Q: What does HSE06 on r2SCAN geometries give for an O atom (bonded to 1 In and 3 Zn; 2.89 Å from the defect) at an O vacancy holding one H (charge +1; as H on metal; the missing O was bonded to 4 Zn; nearest metals Zn at 1.9 Å, Zn at 1.9 Å, Zn at 2.0 Å, Zn at 2.5 Å and Zn at 3.5 Å) in a-InZnO (In:Zn = 1:2) (remark: such values missed their lab check; a learned potential made the glass)?
A: The ¹⁷O QCC (C_Q) is 2.09 MHz.

Task: estimate the LAK on r2SCAN geometries result for an O atom (bonded to 2 Ga and 1 Zn; 3.14 Å from the defect) at an O vacancy (charge 0; the missing O was bonded to 3 In; nearest metals In at 1.9 Å, In at 2.0 Å, In at 2.6 Å, Ga at 2.7 Å and Ga at 3.2 Å) in amorphous multicomponent oxide with In, Ga and Zn cations in a mole ratio of 2:1:3 (remark: such values missed their lab check; a learned potential made the glass).
Answer: ¹⁷O QCC (C_Q) 4.39 MHz

Task: estimate the HSE06 on r2SCAN geometries result for an O atom (bonded to 3 Ga; 3.46 Å from the defect) at an O vacancy holding one H (charge +1; as H on metal; the missing O was bonded to 2 Ga and 1 Zn; nearest metals Ga at 1.7 Å, Ga at 2.2 Å, Zn at 2.7 Å, Ga at 2.9 Å and Ga at 3.5 Å) in amorphous multicomponent oxide with In, Ga and Zn cations in a mole ratio of 1:4:1 (remark: such values missed their lab check; a learned potential made the glass).
Answer: ¹⁷O QCC (C_Q) 6.28 MHz

Task: estimate the LAK on r2SCAN geometries result for an O atom (bonded to 2 In and 2 Zn; 3.21 Å from the defect) at an O vacancy with one H 2.2 Å away (charge -1; as H on metal; the missing O was bonded to 1 In and 3 Zn; the metals nearest to the vacant site are Zn at 1.6 Å, In at 1.9 Å, Zn at 2.1 Å, Zn at 2.2 Å and Zn at 3.2 Å) in amorphous In-Zn oxide (In:Zn = 1:3) (remark: such values missed their lab check; a learned potential made the glass; the structure isn't a minimum in HSE06; it may ionize in a larger cell; metals trap two of the electrons, and in HSE06 such forms are almost never as stable as charge +1).
Answer: ¹⁷O QCC (C_Q) -2.88 MHz